DFT results

1. a-In-Ga-O (cation ratio In:Ga = 3:1), Ga atom (bonded to 4 O at 1.84 to 1.93 Å), non-defective cell, melt-quench realization 3: HSE06 on r²SCAN geometries (remark: such values missed their lab check; a learned potential made the glass) ⁷¹Ga quadrupolar coupling constant C_Q -22.1 MHz
2. substitutional Al on an Zn site with added H near the amorphous Al2O3/amorphous InGaZn4O7 interface, d_int = 2.3 Å (in a-InGaZn4O7, from interface #1): r2SCAN (remark: one site in one model; this method missed its lab check) O-H bond distance, charge state +2 0.967 Å, harmonic wavenumber of the O-H stretching vibration for charge state +2 3719 cm^-1, anharmonic O-H stretch wavenumber, charge state +2 3539 cm^-1, harmonic O-D stretching-mode wavenumber in the +2 charge state 2708 cm^-1, anharmonic O-D stretching frequency, charge state +2 2612 cm^-1
3. Nb (niobium metal) [Im-3m, #229], isolated 3.05 nm thick (110) slab, d = 13 ML, current parallel to [001], T = 300 K: r2SCAN (remark: not checked against measurements) ballistic conductance per unit width at E − EF = -0.2 eV 73.2 G₀/nm, ballistic conductance per unit width at E − EF = -0.1 eV 71.8 G₀/nm, ballistic conductance per unit width at E − EF = +0.1 eV 63.3 G₀/nm, ballistic conductance per unit width at E − EF = +0.2 eV 59.1 G₀/nm
4. polar orthorhombic (Pca21) Hf0.5Zr0.5O2 with Y on 6.25% of the cation sites and compensating vacancies on 1.56% of the O sites, film constrained in plane to the (001) net of the polar phase, biaxially strained by 0%, own lowest-energy orientation, alloy modeled by one Hf15Zr15Y2O63 SQS: HSE06 on r²SCAN+rVV10 geometries (remark: not checked against measurements) top of the occupied states relative to that of the polar orthorhombic Pca2_1 film, anion-aligned 0.00 eV, CBO with respect to the polar Pca21 film, aligned at the anions 0.00 eV
5. RuAl (ruthenium aluminide) [Pm-3m, #221], isolated 3.01 nm thick (111) slab, 35-layer slab, Al-terminated on both sides: PBEsol on rescaled r²SCAN geometries (remark: this method missed its lab check on elements' work functions) workfunction ϕ 4.55 eV
6. NiAl (CsCl prototype), Σ5 (210)[001] symmetric tilt GB, Cl on Ni site, one Ni atom replaced by solute per 0.73 nm² of GB, 0.3 Å from the boundary plane: r2SCAN (remark: not checked against measurements) impurity segregation energy with respect to a substitutional lattice site in bulk NiAl (negative if bound) -1.33 eV
7. Al(CH3CH(CH3)O)Cl adsorbed on Al-terminated Al3Ti(110): r²SCAN+rVV10//rev-vdW-DF2 (remark: the same calculation in rev-vdW-DF2 missed its lab check) formation energy relative to Al(s), CH4(g), H2O(g), HCl(g) and H2(g) -1.56 eV
8. gaseous ZrF4(PH3), name: tetrafluoro(phosphine)zirconium: binary-encounter-Bethe (BEB) theory on Hartree-Fock orbitals with an ωB97M-V threshold (remark: not checked against measurements; Hartree-Fock's electronic state may differ from DFT's) total electron ionization cross section at 100 eV 10.8 Å², total electron ionization cross section at 200 eV 9.54 Å², total electron ionization cross section at 500 eV 6.13 Å², total electron ionization cross section at 1000 eV 3.86 Å²
9. gaseous PdCp(NH2), name: amido(cyclopentadienyl)palladium: B2GP-PLYP-D3(BJ)//ωB97X-D3(BJ) (remark: not checked against measurements; spin-contaminated) adiabatic IP 7.23 eV
10. a-In-Zn-O (cation ratio In:Zn = 1:1), O atom (bonded to 3 In and 1 Zn; 2.63 Å from the defect) at an O vacancy holding two H (charge +2; as one H on metal and a hydroxyl; the missing O was bonded to 4 In; nearest metals In at 1.9 Å, In at 2.2 Å, In at 2.3 Å, In at 2.3 Å and Zn at 3.5 Å): LAK on r²SCAN geometries (remark: such values missed their lab check; a learned potential made the glass; the sign means little, as η is near 1) ¹⁷O quadrupole coupling C_Q (eQV_zz/h) -1.15 MHz
11. oxygen interstitial near the heterointerface of an amorphous Al2O3 film on amorphous InGaZnO4, depth of 2.3 Å in amorphous InGaZnO4 from interface 1, 2 O neighbor(s) in charge state +2, 2 Ga and 1 Zn neighbor(s) in charge state -2: HSE06 (remark: one site in one model; a metastable level; includes a wider rearrangement of the stack; the defect moves or rebonds away from this site; not converged with the cell's size; this method missed its lab check; includes rebonding) E − EV of amorphous InGaZnO4 for the vertical -1 → -2 transition 2.99 eV, reorganisation energy released in charge state -2 after vertical charge transition from -1 1.47 eV, E − EV of amorphous InGaZnO4 for the vertical -2 → -1 transition 0.37 eV, reorganisation energy released in charge state -1 after vertical charge transition from -2 1.14 eV, total mass-weighted displacement, -1/-2 3.6 amu^½ Å
12. ZrNiP2 [P4/nmm], r2SCAN structure: r2SCAN Fermi velocity averaged over the Fermi surface 6.24 ×10⁵ m/s
13. polar orthorhombic (Pca21) Hf0.5Zr0.5O2 with Al on 6.25% of the cation sites and compensating vacancies on 1.56% of the O sites, ε_biax = +2%, (111) film, one Hf15Zr15Al2O63 SQS, monodomain, axes: 1 long, 3 along P (P = 0 in fluorite): r²SCAN+rVV10 (remark: not checked against measurements) second-order elastic constant C11 293 GPa, second-order elastic constant C22 362 GPa, second-order elastic constant C33 375 GPa, second-order elastic constant C23 127 GPa, second-order elastic constant C13 83 GPa, second-order elastic constant C12 115 GPa
14. isolated neutral H–Sr atom pair, zero of energy at infinitely separated atoms, lowest electronic state obtained: scalar-relativistic MP2 (remark: not checked against measurements) two-body interaction energy at 0.25 Å separation 502.2 eV, two-body interaction energy at 0.3 Å separation 344.2 eV, two-body interaction energy at 0.35 Å separation 249.2 eV, two-body interaction energy at 0.4 Å separation 186.4 eV, two-body interaction energy at 0.45 Å separation 141.9 eV, two-body interaction energy at 0.5 Å separation 109.1 eV
15. a-Ga-Zn-O (cation ratio Ga:Zn = 1:2), O atom (bonded to 2 Ga and 1 Zn; 3.09 Å from the defect) at an O vacancy holding one H (charge -1; as H on metal; the missing O was bonded to 2 Ga and 1 Zn; nearest metals Zn at 1.6 Å, Ga at 1.8 Å, Zn at 3.0 Å, Ga at 3.2 Å and Zn at 3.3 Å): r2SCAN (remark: such values missed their lab check; a learned potential made the glass; metals trap two of the electrons, and in HSE06 such forms are almost never as stable as charge +1) ¹⁷O quadrupole coupling C_Q (eQV_zz/h) 4.28 MHz, electric-field-gradient (EFG) asymmetry η 0.43
16. gaseous TiBr2, name: titanium dibromide: CCSD(T)//ωB97X-D3(BJ) (remark: not checked against measurements; a ground state's spin is unsure) adiabatic electron affinity EA_ad 1.31 eV, vertical detachment energy of the anion 1.53 eV
17. hydrogen-containing amorphous carbon (36 at.% H, cell formula C96H54), one HF molecule, site of lowest insertion energy in one supercell, nearest atom of the unperturbed glass 2.6 Å from its center, tightest contact H–C 1.90 Å: PBE0-D3(BJ) on r²SCAN+rVV10 geometries (remark: not checked against measurements; the glass is a bond-switching model) E_sol (vs. free gas, < 0 if bound) -0.53 eV
18. amorphous Hf2Si2O5N2, reaction Hf-N + HF → Hf-F + H-N of one molecule with one Hf-N bond, at one 2 Å bond picked as typical, with the attacked Hf bonded to 5 O and 1 N, and the leaving N to 2 Si and 1 Hf at angles of 100° and 139° to the bond: rev-vdW-DF2 on r²SCAN+rVV10 geometries (remark: the same calculation in r2SCAN+rVV10 missed its lab check on reaction energies; a learned potential made the glass; other bonds change too; the search is unsure in glasses with a metal; the molecule splits at another bond first; the attacked bond doesn't fully break) energy change on reaction, starting from the free gas and the gas-free glass (negative when favoured) -0.37 eV
19. clean NiSi(010) (Pnma setting, b the shortest axis), N atom (in H7NSi3; bonded to 3 Si, and to Si of the surface) of reacted trisilylamine (split into H7NSi3 (on Ni and Si), H (on Si) and H (on Ni)), coverage = 0.89/nm2: r²SCAN on r²SCAN+rVV10 geometries (remark: the thin slab distorts; the surface is metastable, as it has a lower form; other products may be lower) initial-state Bader charge of N (no core hole) -2.36 e, Bader charge on core-ionised N, counting the hole's positive charge -1.82 e, Bader electrons gained by the adsorbate upon core-hole creation (overestimates the charge transfer) 0.72
20. one Ca atom on free-standing graphene with a divacancy whose 4 rim atoms are each terminated by one H, at the saddle point for penetration through the sheet: r²SCAN+rVV10 (remark: the spin state depends on the k-mesh) Ca magnetic moment (Hirshfeld) 0.00 μB, net magnetic moment (spin) 0 μB
21. amorphous In-Ga-Zn-O (In:Ga:Zn = 5:1:6), metal with a share of the trapped electrons at an O vacancy holding one H (charge -1; with two electrons trapped on metals): r²SCAN ΔSCF (remark: not checked against measurements; a learned potential made the glass; most sites may ionize in a larger cell; some sites aren't minima in HSE06; some sites include a lasting rearrangement of the glass; most sites are probably less stable than at charge +1) 1σ width of the In 3d core-level shift (CLS) distribution for the 14 sites where that species is In 0.22 eV
22. protolytic elimination of HCl from RhCl3 + HCOOH to form Rh(HCOO)Cl2 in the gas phase: transition-state theory with Eckart tunneling on ωB97M-V//ωB97X-D3(BJ) (remark: this method missed its lab check on rates; a ground state's spin is unsure; needs a change of spin, so may be far slower; overstated, as the saddle lies below the reactants) common logarithm of the limiting high-pressure second-order rate constant in cm³/(molecule·s) at 100 °C via the singlet pathway -12.1, common logarithm of the limiting high-pressure second-order rate constant in cm³/(molecule·s) at 200 °C via the singlet pathway -12.6, common logarithm of the limiting high-pressure second-order rate constant in cm³/(molecule·s) at 300 °C via the singlet pathway -12.9, common logarithm of the limiting high-pressure second-order rate constant in cm³/(molecule·s) at 400 °C via the singlet pathway -13.1
23. polar orthorhombic (Pca21) Hf0.5Zr0.5O2 with Ga on 6.25% of the cation sites and compensating vacancies on 1.56% of the O sites, ε_biax = -2%, (001) film, one Hf15Zr15Ga2O63 SQS, monodomain, axes: 1 long, 3 along P (P = 0 in fluorite): r²SCAN+rVV10 (remark: not checked against measurements) piezoelectric tensor component e33 -0.47 C/m², piezoelectric tensor component e31 -0.47 C/m², piezoelectric tensor component e32 -1.62 C/m², piezoelectric tensor component e15 0.04 C/m², piezoelectric tensor component e24 0.97 C/m²
24. N at an interstitial site of the Σ5 (310)[001] symmetrical tilt boundary in CsCl-structured IrAl, A = 0.85 nm² per solute: RPBE (remark: not checked against measurements) minimum segregation energy over all sites, referenced to an interstitial site in bulk IrAl (negative = attractive) -2.53 eV